Calculated properties

PBEsol on r2SCAN+rVV10 geometries predicts that an isolated slab with 6 metal-atom layers built from bulk ferroelectric Pca21 HfO2 in the (001) orientation (polar axis along c, 1×2 supercell (52 Å²) with 2 OH⁻ adsorbed on the positive surface and 2 H⁺ on the negative surface, 2 Sm substituting for Hf and 1 oxygen vacancy, dopants in the outermost cation layer of the negative polar surface) (remark: not checked against measurements) has a solution energy (taking up bixbyite Sm2O3 and giving off monoclinic HfO2) of -0.464 eV per Sm.